Calculated properties

Task: estimate the PBE result for Nd6MnSi2S14 in P3, No. 143.
Answer: mean atomic volume 22.5 Å^3/atom

Q: What does PBE+U give for Y2V2O7 in Fd-3m, No. 227?
A: The heat of formation is -3.25 eV/atom.

Q: What does r2SCAN give for InAuO in P4/mmm (remark: doubtful: it relaxed to a cell whose proportions differ from the given one's by over 8%)?
A: The heat of formation is -0.02 eV/atom.

Task: estimate the LDA result for Fe3Co2Pd5 in C2/m (-0.8% biaxial strain in the (100) plane).
Answer: density of states within about 0.2 eV of the Fermi energy 0.987 states/eV per atom, electron spin polarization in an energy window around EF -71.08 % and highest spin moment of any atom 2.936 μ_B